## hexagonal CuSe
LDA results
ΔE_f: -0.10 eV/atom
experiment: formation enthalpy -39.5 kJ/mol (α, 298.15 K, direct synthesis calorimetry)

## LaNbO₄ in Pmc2₁
MACE-MPA-0 (machine-learned potential) results
ΔE_f: -3.02 eV/atom